| Crystal | Symmetry | Functional | Calculated band-gap energy [eV] |
|---|---|---|---|
| CoNbPd | Imm2 | AM05 | 0.00 |